Calculated properties

When Ni<sub>Ir</sub> in B2 IrAl (Pm-3m) (1/16 substitution) is calculated with HSE (remark: doubtful), the substitution energy is 1.10 eV. When rhombohedral Nb<sub>6</sub>Ru<sub>7</sub>(10-11) surface (R-3m) (13.1 Å thick layer) is calculated with r²SCAN, the average DOS within approximately ±0.2 eV of the Fermi level is 0.939 states/eV per atom. We ran r²SCAN on neutral V<sub>Hf</sub> (site 3 of 3) in trigonal Hf<sub>10</sub>Ge<sub>7</sub> (P-31m) (34-atom host supercell) and found that its average outward relaxation of the first-neighbor shell around the defect is -0.068 Å and its maximum change in position of a host atom is 0.460 Å. We ran r2SCAN-L on W substituting for V in zircon-type ScVO4 (I41/amd) (1 in 6) (remark: doubtful: it includes the strain energy of another functional's geometry) and found that its substitution energy is 2.56 eV. We ran GGA-PBEsol on tetragonal Sc<sub>2</sub>ZrAl<sub>5</sub>(100) surface (I4/mmm) (4.1 Å thick layer) and found that its WF is 3.89 eV. When a neutral Mg-on-Sc antisite (site 1 of 3) in MgSc5Pt4 (P4/mmm) (40-atom cell, from the pure elements) is calculated with PET-OMat-S (machine-learned potential), the E<sub>form</sub> is 0.60 eV. We ran WC on monoclinic Ca<sub>5</sub>LaN<sub>4</sub>(010) surface (C2/m) (7.2 Å thick layer) (remark: doubtful: it includes the strain energy of another functional's geometry) and found that its surface energy per unit area is 1.09 J m⁻². We ran HSE on neutral O<sub>i</sub> in tetragonal Sr<sub>2</sub>Pd<sub>4</sub>SnSb<sub>3</sub> (P-4m2) (30-atom host supercell) and found that its average DOS within approximately ±0.4 eV of the Fermi level is 0.375 states/eV per atom. When Ga<sub>Al</sub> in 413 MAX phase Ti<sub>4</sub>AlN<sub>3</sub> (16.7% Ga substitution) is calculated with r²SCAN, the cell length a is 2.986 Å, the c lattice constant is 23.37 Å, the ⟨d⟩ from the doped site to its 12 NNs is 2.895 Å and the relative change in volume per atom is -0.166 %. When monoclinic RbCrCl<sub>3</sub>(100) surface (C2/c) (12.0 Å thick layer) is calculated with r²SCAN (remark: not the ground state), the total magnetic moment per atom is 0.80 Bohr magnetons per atom. When Li<sub>Co</sub> in delafossite PdCoO<sub>2</sub> (R-3m) (1/7 substitution) is calculated with r²SCAN, the average DOS within approximately ±0.4 eV of the Fermi level is 0.424 states/eV per atom, the spin polarization around the Fermi energy is -20.10 % and the maximum site-projected spin moment is 0.088 Bohr magnetons. When Ca<sub>Mg</sub> (4-fold site) in hexagonal Mg<sub>6</sub>YAg<sub>4</sub> (P-6m2) (1/18 substitution) is calculated with HSE, the substitution energy is 0.28 eV. We ran r²SCAN on neutral V<sub>Rh</sub> (site 5 of 5) in tetragonal CrFeRh<sub>14</sub> (P4/mmm) (32-atom host supercell) (remark: doubtful) and found that its average DOS within approximately ±0.4 eV of the Fermi level is 1.192 states/eV per atom, its spin polarization around the Fermi energy is 7.07 %, its total spin magnetic moment of the cell is 8.706 Bohr magnetons and its maximum site-projected spin moment is 3.449 Bohr magnetons. When Heusler NbCo<sub>2</sub>Al is calculated with PBEsol+DMFT, the highest long-lived on-site d-electron moment in the paramagnetic (PM) phase is 0.576 Bohr magnetons and the maximum instantaneous local moment of a d shell is 1.709 Bohr magnetons. When monoclinic AgCuO<sub>2</sub>(001) surface (P2<sub>1</sub>/c) (12.0 Å thick layer) is calculated with LDA, the WF is 5.86 eV. We ran HSE on the (110) surface of VPd2Cu (P4/mmm) (3.8 Å film) and found that its total magnetic moment per atom is 0.69 Bohr magnetons per atom. When tetragonal Ba<sub>2</sub>Sr<sub>2</sub>Au<sub>2</sub>O (I4/mmm) is calculated with HSE (remark: doubtful: it includes the strain energy of another functional's geometry), the enthalpy of mixing ΔH<sub>mix</sub> from the I4/mmm end members Ba<sub>4</sub>Au<sub>2</sub>O and Sr<sub>4</sub>Au<sub>2</sub>O is 60.91 meV per atom. When tetragonal MgMo<sub>2</sub>Si<sub>2</sub>(100) surface (P4/mbm) (6.6 Å thick layer) is calculated with HSE (remark: doubtful: it includes the strain energy of another functional's geometry), the surface energy per unit area is 2.80 J m⁻². When RbTlI2 (R-3m) is calculated with r²SCAN, the theoretical E<sub>g</sub> is 3.51 eV. We ran r²SCAN on neutral V<sub>Sn</sub> in tetragonal Sr<sub>2</sub>SnSb<sub>2</sub> (P4/mbm) (30-atom cell, μ<sub>i</sub> = μ<sub>i</sub>(pure element)) (remark: doubtful) and found that its E<sub>form</sub> is -0.26 eV. When Mn2As2Se5S3 (P1) is calculated with LDA, the total magnetic moment per atom is 0.36 Bohr magnetons per atom. We ran HSE on tetragonal Ca<sub>2</sub>Pd<sub>4</sub>InSb<sub>3</sub> (P-4m2) and found that its average DOS within approximately ±0.4 eV of the Fermi level is 0.406 states/eV per atom. When orthorhombic Sc<sub>2</sub>Pd<sub>2</sub>Ga(100) surface (Immm) (8.5 Å thick layer) is calculated with SevenNet-0 (machine-learned potential), the surface energy per unit area is 1.11 J m⁻². We ran HSE on monoclinic Ba<sub>5</sub>SnS<sub>6</sub> (C2/m) and found that its cell length a is 7.743 Å, its b lattice parameter is 13.41 Å and its c lattice constant is 7.736 Å.